First-principles data

Compound & Symmetry & System & Method & Remark & Formation energy [eV] & experiment \\
\hline
hexagonal UCoAl4 & #189 & neutral vacant Al site, aluminum-rich environment, lattice site 3f at (x, y, z) = (0.74, 0, 0) & DFT-r2SCAN & - & 1.56 & - \\
trigonal GaSiO3 & #162 & neutral vacant Ga site, at the Ga-rich extreme & DFT-r2SCAN & - & 6.51 & - \\
orthorhombic Ca2SnO4 & #55 & neutral vacant O site, Wyck. 4h, x/a = 0.14, y/b = 0.81, z/c = 0.5, O-rich chemical potentials & DFT-r2SCAN & - & 4.94 & - \\
trigonal Mn2Ga2Si & #164 & neutral vacant Mn site, at the Mn-rich extreme & DFT-r2SCAN & - & 0.72 & - \\
alpha-Y2TiO5 & - & neutral vacant O site, Wyckoff position 4c at (0.27, 0.25, 0.38), O-rich limit & DFT-r2SCAN & - & 5.92 & - \\
hexagonal LuTa7O19 & #188 & neutral vacant O site, 4h (1/3, 2/3, z) site with z = 0.17, under oxygen-rich conditions & DFT-r2SCAN & - & 4.66 & - \\
spinel Y2MgSe4 & - & neutral vacant Mg site, at the Mg-rich extreme & r²SCAN+rVV10 & - & 5.34 & - \\
orthorhombic TaMn2B4 & #71 & neutral vacant Mn site, at the Mn-rich extreme & DFT-r2SCAN & - & 2.64 & - \\
cubic AsTe & #225 & neutral vacant Te site, at the Te-rich extreme & r²SCAN+rVV10 & - & -0.09 & - \\
ε-Cu3Sn & #59 & neutral vacant Cu site, 4e site (0.25, 0.5, 0.66), under Cu-rich conditions & DFT-r2SCAN & - & 0.30 & - \\
rhombohedral BiWO2 & #166 & neutral vacant W site, at the W-rich extreme & r²SCAN+U & - & -0.38 & - \\
orthorhombic Ca2CuO3 & #71 & neutral vacant O site, oxygen-rich environment, lattice site 2d at (x, y, z) = (0.5, 0, 0.5) & DFT-r2SCAN & - & 2.91 & - \\
chalcopyrite AgAlTe2 & - & neutral vacant Ag site, at the Ag-rich extreme & r²SCAN+rVV10 & - & 0.58 & - \\
TiW7 & Im-3m & neutral Ti vacancy, Ti-rich & DFT-r2SCAN & - & 4.77 & - \\
tetragonal NbPd9Cu2 & #123 & neutral vacant Pd site, 2e site (0, 0.5, 0.5), under Pd-rich conditions & DFT-r2SCAN & - & 1.27 & - \\
orthorhombic Ca2MnGaO5 & #46 & neutral vacant O site, Wyckoff position 8c at (0.01, 0.75, 0.24), O-rich limit & r²SCAN+U & - & 3.55 & - \\
ZrAu4 & Pnma & neutral Zr vacancy, Zr-rich & DFT-r2SCAN & - & 3.06 & - \\
Ru7B3 & P63mc & neutral Ru vacancy, site 6c at 0.46 0.54 0.5, Ru-rich & DFT-r2SCAN & - & 1.31 & - \\
Pd2Al & Pnma & neutral Al vacancy, Al-rich & DFT-r2SCAN & - & 2.97 & - \\
monoclinic WO(P2O7) & #12 & neutral vacant O site, 4i, frac. coords. 0.24 0 0.88, μ_O at the O-rich limit & r²SCAN+rVV10 & - & 3.62 & - \\
hexagonal YTa7O19 & #188 & neutral vacant Ta site, 12l Wyckoff site, x = 0.03, y = 0.33, z = 0.16, tantalum-rich & DFT-r2SCAN & - & 15.03 & - \\
tetragonal CaCuSeF & #129 & neutral vacant Ca site, at the Ca-rich extreme & DFT-r2SCAN & - & 4.91 & - \\
β-Ni2As2O7 & #12 & neutral vacant Ni site, at the Ni-rich extreme & r²SCAN+U & Another defect let the crystal relax to a form that is 3 meV per atom lower, so the crystal is unstable at 0 K & 5.47 & - \\
Cd2OS & I-42d & neutral O vacancy, O-rich & DFT-r2SCAN & - & 2.98 & - \\
Ca2ZnSi2O7 & P-421m & neutral Si vacancy, Si-rich & DFT-r2SCAN & - & 11.76 & - \\
monoclinic Al2Ge2O7 & #15 & neutral vacant Al site, at the Al-rich extreme & DFT-r2SCAN & - & 13.74 & - \\
cubic Zn8TeSe7 & #216 & neutral vacant Te site, at the Te-rich extreme & DFT-r2SCAN & - & 3.11 & - \\
open-framework Si (Si24) & - & neutral Si vacancy, 8f (0, 0.03, 0.09), under silicon-rich growth conditions & DFT-r2SCAN & - & 3.56 & Si (Fd-3m): vacancy formation energy = 3.6 eV (EPR) \\
monoclinic Ti5VC6 & #12 & neutral vacant Ti site, 2a site (0, 0, 0), Ti-rich conditions & DFT-r2SCAN & - & 6.05 & - \\
triclinic Cs2LiNbS4 & #2 & neutral vacant Cs site, 2i, frac. coords. 0.13 0.2 0.16, μ_Cs at the Cs-rich limit & r²SCAN+rVV10 & - & 4.67 & - \\
perovskite Ti3AlC & - & neutral vacant Al site, at the Al-rich extreme & DFT-r2SCAN & - & 3.85 & - \\
monoclinic Bi2(SO4)3 & #15 & neutral vacant S site, 8f (0.19, 0.41, 0.69), under sulfur-rich growth conditions & DFT-r2SCAN & - & 8.25 & - \\